Computed values

Formula & Symmetry & Case & Method & Result \\
\hline
monoclinic Hf1 O4 Zr1 & Pc & Si(Hf)-O(i), polar orthorhombic phase, alternating Hf/Zr (001) layers, charge state 0 & r2SCAN & Bader charge of Zr (one atom 3.6 Å from the defect's centre) 2.68 e; Bader charge of O (mean over 2 atoms 3.8 Å from the defect's centre) -1.32 e; Bader charge of O (one atom 4.5 Å from the defect's centre) -1.32 e \\
m-ZrO2 & - & Cu(Zr), charge state -3 & r2SCAN & Bader charge of Zr (one atom 3.0 Å from the defect's centre) 2.63 e; Bader charge of O (one atom 3.0 Å from the defect's centre) -1.32 e; Bader charge of O (mean over 2 atoms 3.1 Å from the defect's centre) -1.32 e; Bader charge of Zr (one atom 3.3 Å from the defect's centre) 2.65 e; Bader charge of Zr (one atom 3.4 Å from the defect's centre) 2.64 e; Bader charge of Zr (mean over 3 atoms 3.5 Å from the defect's centre) 2.64 e \\